First-principles data

[SevenNet-0+D3(BJ) (machine-learned potential)] corundum-type Ga2O3, (0001) face, 6.7 Å thick layer: E_surf = 1.11 J/m2